- RuPSe (P21/c, No. 14): DFT-PBEsol cell volume per atom 16.2 Å³/atom
- VAs (P63/mmc): DFT-r2SCAN net magnetization 0.00 μ_B/atom
- LiSnF3 (R3m): r²SCAN+rVV10 density ρ 4.71 g cm⁻³, energy relative to competing phases 12 meV atom⁻¹, E_coh per atom 4.28 eV per atom
- CsAuS3 (P21/m): r²SCAN+rVV10 ΔHf -0.55 eV per atom